| formula | space group | functional | result |
|---|---|---|---|
| Cu2 H2 K1 O10 Se2 | C2/m | r²SCAN | mh* (∥ b) 3.3 mₑ; mh* (4° from c) 6.2 mₑ |
| Pt3 Se8 Ta2 | Pbam | r²SCAN | c-axis hole effective mass 1.9 mₑ; hole effective mass along [100] 2.2 mₑ; mh* (∥ b) 2.3 mₑ |
| C1 K1 N5 O1 | P2₁/c | r²SCAN | mh* (∥ b) 8.4 mₑ; hole effective mass at 22° from the normal to the bc plane 11 mₑ; effective mass of holes at an angle of 5° to [101̄] 40 mₑ |
| Ni4 O8 Zn1 | R3̄m | r²SCAN+U | hole effective mass in the ab plane 1.1 mₑ; c-axis hole effective mass 1.1 mₑ |
| RaSbO2At | Cmcm | r²SCAN+rVV10 | c-axis hole effective mass 1.6 mₑ; hole effective mass along [100] 2.1 mₑ |
| F5 K2 Sb1 | Cmcm | r²SCAN | c-axis hole effective mass 5.4 mₑ; mh* (∥ b) 11 mₑ; hole effective mass along [100] 23 mₑ |
| Cl5 Fr2 S1 Ta1 | I4mm | r²SCAN+rVV10 | hole effective mass in the ab plane 4.2 mₑ; c-axis hole effective mass 2.6 mₑ |
| Ag1 Br1 Cl2 Cu1 | P1̄ | r²SCAN+rVV10 | effective mass of holes at an angle of 17° to [011̄] 2.7 mₑ; hole effective mass at 33° from the normal to the bc plane 6.2 mₑ; effective mass of holes at an angle of 17° to [111] 22 mₑ |
| Br3 O2 Sr2 | C2/m | r²SCAN+rVV10 | hole effective mass along [100] 8.7 mₑ; mh* (∥ b) 16 mₑ; hole effective mass perpendicular to the ab plane 21 mₑ |
| Ge2 Mg1 O5 | P1̄ | r²SCAN | valence-band hole effective mass at an angle of 25° to the reciprocal axis c* 3.1 mₑ; hole effective mass at 19° from the normal to the bc plane 3.7 mₑ; effective mass of holes at 28° to the b-axis 8.7 mₑ |
| SbTeAt | P3m1 | r²SCAN+rVV10 | hole effective mass in the ab plane 0.48 mₑ; c-axis hole effective mass 0.52 mₑ |
| C7H3Br2NO | P-1 | r²SCAN+rVV10 | effective mass of holes at an angle of 3° to [111] 3.9 mₑ; effective mass of holes at an angle of 23° to [101̄] 22 mₑ; effective mass of holes at an angle of 19° to [11̄1] 30 mₑ |
| Cu2 S2 Te1 Zr1 | C2/m | r²SCAN | mh* (∥ b) 0.24 mₑ; effective mass of holes at 4° to the a-axis 1.6 mₑ; valence-band hole effective mass at an angle of 4° to the reciprocal axis c* 9.8 mₑ |
| C1 Ca4 O9 Tl2 | Imm2 | r²SCAN | c-axis hole effective mass 1.1 mₑ; hole effective mass along [100] 2.1 mₑ; mh* (∥ b) 17 mₑ |
| Np1 Ra2 S4 | Pbam | r²SCAN+rVV10 | hole effective mass along [100] 3.0 mₑ; c-axis hole effective mass 19 mₑ; mh* (∥ b) 21 mₑ |
| Na1 O3 Pb1 Rb1 | C2/c | r²SCAN | valence-band hole effective mass at an angle of 12° to the reciprocal axis c* 2.4 mₑ; effective mass of holes at 12° to the a-axis 5.3 mₑ |
| KAuF4 | I4/mcm | r²SCAN | hole effective mass in the ab plane 4.8 mₑ; c-axis hole effective mass 7.6 mₑ |
| Be1 Br4 Tl2 | P2₁/m | r²SCAN+rVV10 | hole effective mass at 20° from the normal to the bc plane 0.77 mₑ; effective mass of holes at an angle of 8° to [101̄] 1.9 mₑ; mh* (∥ b) 3.7 mₑ |
| Na1 O8 Sb1 V2 | C2/m | r²SCAN | mh* (∥ b) 1.4 mₑ; effective mass of holes at an angle of 19° to [101] 1.7 mₑ |
| beta-Mg3As2 | P-3m1 | r²SCAN | hole effective mass in the ab plane 1.4 mₑ; c-axis hole effective mass 0.13 mₑ |
| F6 Sn1 Ti1 | C2/m | r²SCAN | mh* (3° from c) 0.84 mₑ; mh* (∥ b) 0.90 mₑ; hole effective mass at 3° from the normal to the bc plane 1.1 mₑ |
| Na2 O4 Os1 | P6̄2m | r²SCAN | hole effective mass in the ab plane 23 mₑ; c-axis hole effective mass 0.52 mₑ |
| Co2 Mn5 O21 Sr9 | C2/c | r²SCAN+U | mh* (19° from c) 22 mₑ; hole effective mass at 19° from the normal to the bc plane 41 mₑ |
| C₂₂H₂₀N₆O₁₀Zn | P1̄ | r²SCAN+rVV10 | effective mass of holes at 2° to the a-axis 0.90 mₑ; mh* (7° from b*) 18 mₑ |